DFT results

Task: estimate the HSE06 hybrid DFT result for the P interstitial (P_i) in bixbyite In2O3 (space group Ia-3, #206).
Answer: E(5+/4+) - E_VBM 1.86 eV, E_CBM - E(5+/4+) 0.73 eV, E(4+/3+) - E_VBM 2.22 eV, E_CBM - E(4+/3+) 0.37 eV, E(3+/2+) - E_VBM 2.37 eV and E_CBM - E(3+/2+) 0.23 eV

Q: What does HSE06 hybrid DFT give for S on the P site (S_P) in AlSiP3 (space group Pnma, #62) (Wyck. 4c, x/a = 0.11, y/b = 0.25, z/c = 0.09)?
A: The E(+/0) - E_VBM is 0.86 eV and the donor ionization energy (+/0) is 0.01 eV.

Task: estimate the r2SCAN with HSE06 band edges result for Ca on W's site in Ba2CaWO6 (space group I4/m) (remark: further charges may be stable).
Answer: E(−/2−) - E_VBM 1.86 eV, E_CBM - E(−/2−) 2.46 eV, E(2−/4−) - E_VBM 2.26 eV and E_CBM - E(2−/4−) 2.07 eV

Q: What does PBE0 give for a N–N defect pair (N_O–N_O) in monoclinic ZrO2 (space group P21/c, #14) (remark: N_O–N_O(+6) may not be converged)?
A: The E(6+/4+) - E_VBM is 1.02 eV.

Task: estimate the HSE06 hybrid DFT result for interstitial Tm in TmOI (space group P4/nmm) (remark: 4f levels left out).
Answer: acceptor ionization energy (0/−) 3.80 eV and E_CBM - E(0/−) 0.47 eV

Q: What does HSE06 hybrid DFT give for N on the O site (N_O) in YSeO3F (space group P21/m, #11) (at (0.08, 0.25, 0.48) on a 2e lattice site)?
A: The E(+/0) - E_VBM is 2.05 eV, the donor ionization energy (+/0) is 3.44 eV, the acceptor ionization energy (0/−) is 2.46 eV and the E_CBM - E(0/−) is 3.04 eV.

Task: estimate the PBE0 result for a Mg–Ga defect pair (Mg_Al–Ga_Al) in α-Al2O3 (space group R-3c, #167) (remark: some electrons of Ga_Al–Mg_Al(-3) may be the host's own).
Answer: E(−/3−) - E_VBM 8.25 eV

Q: What does HSE06 hybrid DFT give for Ge on N's site in γ-Ge3N4 (space group Fd-3m)?
A: The E(3+/+) - E_VBM is 1.95 eV, the E_CBM - E(3+/+) is 1.49 eV, the E(+/0) - E_VBM is 2.08 eV, the donor ionization energy (+/0) is 1.36 eV, the acceptor ionization energy (0/−) is 2.42 eV and the E_CBM - E(0/−) is 1.02 eV.

Q: What does DD-RSH-CAM give for Br vacancy in NdMoO4Br (space group P-1) (site 2i at 0.24 0.03 0.48) (remark: further charges may be stable; 4f levels left out)?
A: The E(+/0) - E_VBM is 2.82 eV and the donor ionization energy (+/0) is 1.48 eV.

Task: estimate the r2SCAN+rVV10 with HSE06 band edges result for a Te monovacancy (V_Te) in Ga2Te3 (space group Cc, #9) (Wyck. 4a, frac. coords. 0.13 0.42 0.36).
Answer: acceptor ionization energy (0/−) 0.91 eV, E_CBM - E(0/−) 0.44 eV, E(−/2−) - E_VBM 0.96 eV and E_CBM - E(−/2−) 0.39 eV

Task: estimate the HSE06 hybrid DFT result for the H interstitial (H_i) in Sc2S3 (space group Fddd, #70).
Answer: E(+/0) - E_VBM 1.97 eV and donor ionization energy (+/0) 0.02 eV

Q: What does r2SCAN with HSE06 band edges give for Mg on the Y site (Mg_Y) in rock-salt YN?
A: The acceptor ionization energy (0/−) is 0.00 eV and the E_CBM - E(0/−) is 1.10 eV.